Computed values

With r2SCAN, we obtain for the (101̄1) WGe₂ surface in P6₂22 a work function of 4.72 eV. With an optimally tuned hybrid (PBE-based, with a spin-orbit correction), we obtain for BiSbS3 in Pnma a theoretical excess of the least direct gap over the band gap, by the optimally tuned hybrid of 0.08 eV. With r2SCAN+rVV10, without spin-orbit coupling, averaged at 300 K, over all directions, we obtain for TmP5 in P21/m a mean hole mass of 0.72 mₑ. With r2SCAN+rVV10, we obtain for HfZr₃N₄ in Pm3̄m a formation energy of -2.00 eV/atom. Calculations on the (112̄) RbSeS₄ surface in P1̄ with r2SCAN+rVV10 yield a surface energy of 0.26 J/m2. Calculations on the (311̄) Zn₂Sn₂As₃P surface in C2 with r2SCAN+rVV10 (remark: may be polar) yield a surface energy of 0.93 J/m2. Calculations on ScZr3 in P63/mmc with r2SCAN yield a shear modulus of 46 GPa and a Young's modulus of 118 GPa. With r2SCAN, we obtain for HfNiBi in Pmma a density of 11.01 g/cm³, an energy above competing phases of -55 meV/atom, a cohesive energy of 4.83 eV/atom and a states at Fermi level of 0.50 per eV per atom. With r2SCAN+rVV10, we obtain for the (0001) Ag₃BiCl₆ surface in R3̄ a semilocal electron affinity of 4.32 eV and a semilocal ionisation energy of 7.03 eV. Calculations on SrAlGeH in P3m1 with r2SCAN+rVV10 yield a bulk modulus of 55 GPa. Calculations on Sr₃Hf₂O₇ in Cmc2₁ with r2SCAN yield a shear modulus of 72 GPa and a Young's modulus of 185 GPa. Calculations on In₂TeS₄ in I4/m with r2SCAN yield a shear modulus of 16 GPa and a Young's modulus of 38 GPa. Calculations on Cu₃Nb₂O₈ in P1̄ with PBEsol yield a shear modulus of 49 GPa and a Young's modulus of 128 GPa. Calculations on MnF2 in Pbcn with r2SCANh yield a band gap by r2SCANh of 4.28 eV and an excess of the least direct gap over the band gap by r2SCANh of 0.16 eV. In the lab, MnF2 (phase not stated) shows a band gap of 9.9 eV (polymorph uncertain). With HSE06, we obtain for La₄PtTe₃ in Cmmm a density of 7.21 g/cm³ and an energy above competing phases of 27 meV/atom. Calculations on CsBiMgSe₃ in P2₁/m with r2SCANh yield a formation energy of -1.11 eV/atom. With r2SCAN, we obtain for K3Nb(O2)4 in I-42m a density of 3.12 g/cm³, an energy above competing phases of 96 meV/atom and a cohesive energy of 4.18 eV/atom. With r2SCAN, we obtain for LiTaO2 in P63/mmc a bulk modulus of 176 GPa. With r2SCAN, we obtain for the (001) V₅SiC₂ surface in I4/mcm a surface energy of 3.03 J/m2. Calculations on Ba₂CaTi₃O₉ in P4/mmm with HSE06 yield a theoretical band gap of 3.26 eV. With r2SCAN+rVV10, we obtain for LaAgOSe in P4/nmm a shear modulus of 39 GPa and a Young's modulus of 99 GPa. Calculations on InSbTe₃ in R3m with r2SCANh yield a net magnetic moment of 0.00 μB/atom. Calculations on Ba₁₆Ag₈Sc₇GaO₃₂ in I4/mmm with r2SCAN yield a formation energy of -2.65 eV/atom. With r2SCAN, we obtain for the (102) chalcopyrite AgInSe₂ surface in I4̄2d an adsorption energy of whole H2 in r2SCAN of -0.05 eV. With r2SCAN, we obtain for YCu₄In in F4̄3m a density of 8.22 g/cm³, an energy above competing phases of -28 meV/atom, a cohesive energy of 3.99 eV/atom and a states at Fermi level of 0.04 per eV per atom. With r2SCAN, we obtain for the (211) V₂WRe surface in Fm3̄m a work function of 4.19 eV. With HSE06, we obtain for CuAlSnSe₄ in I4̄ a theoretical least direct gap of 1.58 eV and a theoretical band gap with spin-orbit coupling of 1.51 eV. In experiments on CuAlSnSe4 (tetragonal), the band gap is 1.9 eV. With r2SCAN, we obtain for the (131) Y₃SnTe₂ surface in C2/c a work function of 3.29 eV. Calculations on Cu₂HgGeTeSe₃ in Cm with derived from HSE06, and from the study of doping limits (r2SCAN+rVV10, against HSE06's band edges) yield a span between the two doping limits of 0.54 eV. With optB86b-vdW, we obtain for GeAs₂Se₄ in R3̄m a formation energy of -0.16 eV/atom. With r2SCAN, we obtain for EuGaSn in P6₃/mmc a shear modulus of 32 GPa and a Young's modulus of 79 GPa. Calculations on MnFeGaO4 in Imma with r2SCAN+U yield a formation energy of -1.99 eV/atom.